Crystal  Symmetry  Theory  Re(ε) at 633 nm  Imaginary part of the dielectric function at 633 nm
LaMgIrGe2  I-4m2  r2SCAN  3.2  18